Computed values

cubic Ce3AlN (space group Pm-3m) was studied in DFT (PBEsol), where its electronic density of states near the Fermi level (within about 0.4 eV) equals 2.685 states/eV per atom, its near-EF spin polarization equals 34.28 % and its maximum spin magnetic moment on a single atom equals 0.468 μB.